DFT results

[r2SCAN] amorphous multicomponent oxide with In, Ga and Zn cations in a mole ratio of 2:1:1, O atom (bonded to 1 In, 1 Ga and 2 Zn; 2.84 Å from the defect) at interstitial H (charge -1; as H on metal; nearest metals Zn at 1.6 Å, In at 2.1 Å, Ga at 2.7 Å, Zn at 2.8 Å and In at 3.2 Å) (remark: not checked against measurements; a learned potential made the glass; usually not the lowest form at this charge; without the cell's charged background, about 0.2 eV higher per unit of positive charge; with the core hole its sign may differ): initial-state contribution to the O 1s binding energy shift from the average over O atoms in the defect-free film = 0.08 eV, initial-state oxygen 1s core-electron binding energy minus that of the same atom without the defect = -0.06 eV
[r2SCAN] amorphous InGaZnO4 of low density (5.53 g/cm³), O atom (bonded to 2 Ga and 1 Zn; 3.47 Å from the defect) at an O vacancy (charge +2; the missing O was bonded to 1 In and 3 Zn; nearest metals Zn at 2.1 Å, In at 2.2 Å, Zn at 2.7 Å, Zn at 2.8 Å and Ga at 3.3 Å) (remark: not checked against measurements; a learned potential made the glass; without the cell's charged background, about 0.2 eV higher per unit of positive charge; with the core hole its sign may differ): initial-state contribution to the O 1s binding energy shift from the average over O atoms in the defect-free film = 0.12 eV, initial-state oxygen 1s core-electron binding energy minus that of the same atom without the defect = -0.25 eV
[r2SCAN] amorphous In-Zn oxide (In:Zn = 1:1), O atom (bonded to 3 In; 3.84 Å from the defect) at interstitial H (charge -1; as H on metal; nearest metals Zn at 1.7 Å, In at 1.8 Å, Zn at 2.5 Å, In at 2.8 Å and Zn at 3.3 Å) (remark: not checked against measurements; a learned potential made the glass; usually not the lowest form at this charge; without the cell's charged background, about 0.2 eV higher per unit of positive charge; with the core hole its sign may differ): initial-state contribution to the O 1s binding energy shift from the average over O atoms in the defect-free film = -0.44 eV, initial-state oxygen 1s core-electron binding energy minus that of the same atom without the defect = -0.40 eV
[r2SCAN] amorphous multicomponent oxide with In, Ga and Zn cations in a mole ratio of 4:2:3, O atom (bonded to 2 In, 1 Ga and 1 Zn; 3.41 Å from the defect) at interstitial H (charge -1; as a hydroxyl; nearest metals Zn at 2.5 Å, In at 2.7 Å, In at 2.7 Å, In at 2.9 Å and Ga at 3.1 Å) (remark: not checked against measurements; a learned potential made the glass; it may ionize in a larger cell; metals trap two of the electrons, and in HSE06 such forms are almost never as stable as charge +1; without the cell's charged background, about 0.2 eV higher per unit of positive charge; with the core hole its sign may differ): initial-state contribution to the O 1s binding energy shift from the average over O atoms in the defect-free film = 0.45 eV, initial-state oxygen 1s core-electron binding energy minus that of the same atom without the defect = -0.20 eV
[r2SCAN] amorphous In-Ga-Zn oxide (In:Ga:Zn = 4:1:1), O atom (neighbours In at 2.03 Å (which has 4 O), In at 2.14 Å (4 O), In at 2.17 Å (6 O); 2.0 Å from the defect) at an O vacancy (charge +2; the missing O was bonded to 4 In; nearest metals In at 2.2 Å, In at 2.2 Å, In at 2.7 Å, In at 3.4 Å and In at 3.7 Å) (remark: not checked against measurements; a learned potential made the glass; includes a lasting rearrangement of the glass; without the cell's charged background, about 0.2 eV higher per unit of positive charge; with the core hole its sign may differ): initial-state contribution to the O 1s binding energy shift from the average over O atoms in the defect-free film = 0.32 eV, initial-state oxygen 1s core-electron binding energy minus that of the same atom without the defect = 0.77 eV
[r2SCAN] amorphous ternary oxide containing indium and gallium in a mole ratio of 3 to 1, O atom (bonded to 2 In and 1 Ga; to 3 In and 1 Ga without the defect; 2.86 Å from the defect) at interstitial H (charge -1; as H on metal; nearest metals In at 1.8 Å, In at 1.9 Å, Ga at 2.8 Å, Ga at 3.2 Å and In at 3.5 Å) (remark: not checked against measurements; a learned potential made the glass; usually not the lowest form at this charge; without the cell's charged background, about 0.2 eV higher per unit of positive charge; with the core hole its sign may differ): initial-state contribution to the O 1s binding energy shift from the average over O atoms in the defect-free film = -0.31 eV, initial-state oxygen 1s core-electron binding energy minus that of the same atom without the defect = -0.15 eV
[r2SCAN] amorphous In-Ga-Zn oxide (In:Ga:Zn = 1:1:4), O atom (bonded to 4 Zn; to 1 In and 3 Zn without the defect; 3.54 Å from the defect) at an O vacancy (charge 0; the missing O was bonded to 4 Zn; nearest metals Zn at 1.5 Å, Zn at 1.8 Å, Zn at 1.9 Å, Zn at 3.2 Å and Zn at 3.3 Å) (remark: not checked against measurements; a learned potential made the glass; with the core hole its sign may differ): initial-state contribution to the O 1s binding energy shift from the average over O atoms in the defect-free film = -0.28 eV, initial-state oxygen 1s core-electron binding energy minus that of the same atom without the defect = -0.24 eV
[r2SCAN] amorphous multicomponent oxide with In, Ga and Zn cations in a mole ratio of 1:3:6, O atom (bonded to 3 Ga and 1 Zn; to 2 Ga and 1 Zn without the defect; 3.00 Å from the defect) at interstitial H (charge -1; as H on metal; nearest metals Zn at 1.6 Å, Ga at 2.4 Å, Zn at 2.8 Å, Zn at 2.9 Å and Zn at 3.0 Å) (remark: not checked against measurements; a learned potential made the glass; usually not the lowest form at this charge; without the cell's charged background, about 0.2 eV higher per unit of positive charge; with the core hole its sign may differ): initial-state contribution to the O 1s binding energy shift from the average over O atoms in the defect-free film = 0.22 eV, initial-state oxygen 1s core-electron binding energy minus that of the same atom without the defect = 0.18 eV